Computed values

Ba4Sr2Sn3Tc3O18 in P4/mmm by HSE06 => magnetic moment per atom 0.0 μB/atom
In5Mn7Ta8 in Pmmm by r²SCAN => magnetic moment per atom 0.0 μB/atom
Ru3Rh in P63/mmc by r²SCAN => magnetic moment per atom 0.0 μB/atom
AsC5Mn2Ti4 in P63/mmc by r²SCAN => magnetic moment per atom 0.0 μB/atom
AgBaTa in Pmma by r²SCAN (remark: the magnetic order is undecided) => magnetic moment per atom 0.0 μB/atom
YRhSb in P63mc by r²SCAN => magnetic moment per atom 0.0 μB/atom
Ra2TiO4 in Pnma by HSE06 => magnetic moment per atom 0.0 μB/atom
Mn(O2)(OH)2·4H2O in C2/c by r2SCAN+U+rVV10 => magnetic moment per atom 0.0 μB/atom
Ir2Si3 in Pnma by r²SCAN => magnetic moment per atom 0.0 μB/atom
MgO6SnZr2 in P63/mcm by r2SCAN+rVV10 => magnetic moment per atom 0.0 μB/atom
La2Ni5Sc3 in P21/m by r²SCAN => magnetic moment per atom 0.0 μB/atom
FeSc in I4/mcm by PBEsol (remark: the magnetic order is undecided) => magnetic moment per atom 0.4 μB/atom
Te5Zr2 in P21/m by r2SCAN+rVV10 => magnetic moment per atom 0.0 μB/atom
HgPtSr2 in Amm2 by r2SCAN+rVV10 => magnetic moment per atom 0.0 μB/atom
AlCu4P2 in Amm2 by r2SCAN+rVV10 => magnetic moment per atom 0.0 μB/atom
CuGaTi6 in P4/mmm by r²SCAN => magnetic moment per atom 0.0 μB/atom
AsHgNa in P-62m by r2SCAN+rVV10 => magnetic moment per atom 0.0 μB/atom
FeN6P3 in P43212 by r2SCAN+rVV10 => magnetic moment per atom 0.0 μB/atom
CO28Si13 in I-4 by PBE0 => magnetic moment per atom 0.0 μB/atom
Fe2O13Ta4 in C2/c by r²SCAN => magnetic moment per atom 0.0 μB/atom
VWB2 in I41md by r²SCAN => magnetic moment per atom 0.0 μB/atom
Cu5Fe4In10MnO25 in Amm2 by r2SCAN+U (remark: the magnetic order is undecided) => magnetic moment per atom 0.1 μB/atom
BaMgS2 in Fdd2 by r2SCANh => magnetic moment per atom 0.0 μB/atom
Cs5K19Te12 in P-62m by HSEsol => magnetic moment per atom 0.0 μB/atom